Q: What does PBEsol give for caesium azide (space group No. 166)?
A: The c33 is 28.67 GPa, the c44 is 1.85 GPa, the Poisson's ratio (Voigt–Reuss–Hill average) is 0.404, the longitudinal wave velocity of the polycrystalline aggregate is 2.538 km s⁻¹, the shear sound speed (polycrystalline) is 1.019 km s⁻¹ and the ΘD (elastic) is 114.8 K.

Q: What does PET-OMat-S (machine-learned potential) give for Ti2NAs (space group No. 194)?
A: The c44 is 138.9 GPa, the Poisson's ratio (Voigt–Reuss–Hill average) is 0.266, the longitudinal wave velocity of the polycrystalline aggregate is 7.244 km s⁻¹, the shear sound speed (polycrystalline) is 4.089 km s⁻¹ and the ΘD (elastic) is 576.1 K.

Task: estimate the BLYP result for LuCuO2 (space group R-3m) (+2% biaxial strain in the (10-10) plane, other dimensions held).
Answer: calculated Eg 2.10 eV

Q: What does BEEF-vdW give for manganese tungsten oxide (space group No. 2) (remark: not the ground state)?
A: The magnetization M is 0.83 μB/atom.

Task: estimate the r2SCAN result for Li2MgGeSe3S (space group No. 1) (remark: without LO-TO splitting).
Answer: highest optical phonon frequency at Γ 377 1/cm

Task: estimate the PBEsol+D3(BJ) result for InGa2Al3As6 (space group P3m1) (+4.5% biaxial strain in the (0001) plane, other dimensions held).
Answer: ΔE vs. the undeformed cell 46.45 meV/atom and ⟨σ∥⟩ (tension positive) 6.519 GPa

Q: What does r2SCAN give for ordered CoPSe0.25S0.75 (space group No. 146)?
A: The mean atomic volume is 13.5 Å³ per atom.

Q: What does GW (G₀W₀@HSE06) give for ordered In0.25Al0.75As0.25Sb0.75 (space group No. 8)?
A: The calculated Eg is 1.29 eV.

Q: What does HSEsol give for Ba2IrO3 (space group No. 71)?
A: The N(E) within ~0.2 eV of EF is 0.218 states/eV per atom.

Task: estimate the LDA result for ReAlSi (space group No. 107).
Answer: mean atomic volume 13.2 Å³ per atom

Q: What does PBEsol give for BaNiBiO6 (space group No. 149) (same cell size and shape as BaPtBiO6)?
A: The N(E) within ~0.2 eV of EF is 0.915 states/eV per atom, the spin polarization near the Fermi level is -81.84 % and the maximum local spin moment is 0.278 Bohr magnetons.

Q: What does PBEsol give for Mg3BeN2O (space group No. 123)?
A: The c33 is 321.6 GPa, the c44 is 42.91 GPa, the Poisson's ratio (Voigt–Reuss–Hill average) is 0.268, the longitudinal wave velocity of the polycrystalline aggregate is 8.819 km s⁻¹, the shear sound speed (polycrystalline) is 4.963 km s⁻¹ and the ΘD (elastic) is 756.8 K.

Q: What does PBEsol give for AlTaW4 (space group No. 65)?
A: The compression modulus is 248 GPa.

Q: What does PBEsol give for Pt5Au (space group No. 123) ((001) in-plane biaxial strain of +2.4%)?
A: The mean atomic volume is 15.5 Å³ per atom.

Task: estimate the OFR2 result for hexagonal molybdenum monophosphide.
Answer: N(E) within ~0.2 eV of EF 0.397 states/eV per atom and Fermi-surface average of vF 6.070 10⁵ m/s

Task: estimate the HSE06 result for ordered Si0.4Ge0.6 (space group No. 160).
Answer: mean atomic volume 21.7 Å³ per atom

Task: estimate the r2SCAN result for Pb3SnSeTe3 (space group No. 123).
Answer: heat of formation -0.47 eV atom⁻¹

Q: What does MACE-MPA-0 (machine-learned potential) give for GaAsO4 (space group I41/amd)?
A: The heat of formation is -1.42 eV atom⁻¹.
Experiment gives GaAsO4 (P3121) a formation enthalpy of -240.6 kcal/mol (298 K).

Task: estimate the PBEsol result for BeZn3SeTe3 (space group Pmm2).
Answer: heat of formation -0.43 eV atom⁻¹

Q: What does PET-OMAD-S (machine-learned potential) give for MgLu2O4 (space group No. 74) (remark: without LO-TO splitting)?
A: The highest optical phonon frequency at Γ is 607 1/cm.

Task: estimate the LDA result for SrAgPtSi2 (space group No. 119).
Answer: N(E) within ~0.2 eV of EF 0.461 states/eV per atom

Task: estimate the LDA result for trimanganese silicide (space group No. 194) (remark: not the ground state; doubtful: it includes the strain energy of another functional's geometry).
Answer: heat of formation -0.21 eV atom⁻¹
In the lab, Mn3Si (cubic, Fm-3m) shows a formation enthalpy of -110.5 kJ/mol (298 K).

Task: estimate the LDA result for LuB2C2 (space group P4/mbm) (remark: doubtful: it includes the strain energy of another functional's geometry).
Answer: heat of formation -0.44 eV atom⁻¹

Q: What does PBEsol give for ScLiSe2 (space group P-3m1)?
A: The heat of formation is -1.61 eV atom⁻¹.

Q: What does r2SCAN give for HfAuZn2 (space group No. 216)?
A: The theoretical density is 12.63 g/cm³, the average nearest-neighbour interatomic distance is 2.785 angstrom, the lattice constant a is 6.432 angstrom and the average of the 8 shortest interatomic distances from the Au site is 2.785 angstrom.

Q: What does PBEsol give for mercury(II) selenide (space group No. 154) (-1.5% uniaxial strain parallel to [1-100])?
A: The calculated Eg is 0.58 eV.
In experiments on unstrained HgSe (F-43m), the band gap is 0.0 eV (zero-gap material).

Task: estimate the PBEsol result for ZrRhPdAu (space group Pmmm) (+1.6% uniaxial strain along [010], other dimensions held) (remark: without LO-TO splitting).
Answer: highest optical phonon frequency at Γ 193 1/cm

Task: estimate the HSE06 result for Sr3TaN3 (space group Cmcm) (on the lattice of Ca3TaN3).
Answer: calculated Eg 1.49 eV

Task: estimate the r2SCAN result for Ti2TaMoNb2C6 (space group No. 5).
Answer: N(E) within ~0.4 eV of EF 0.326 states/eV per atom

Q: What does r2SCAN give for PdNiSn4 (space group P4/mmm) (at 4 GPa)?
A: The lowest optical-branch frequency at the BZ center (negative for an imaginary mode) is 81.24 1/cm.

Q: What does HSE06 give for In4BiSb3S12 (space group No. 6)?
A: The calculated Eg is 2.13 eV.

Task: estimate the r2SCAN+D4 result for ordered LaAl0.5In0.5O3 (space group No. 148).
Answer: heat of formation -3.22 eV atom⁻¹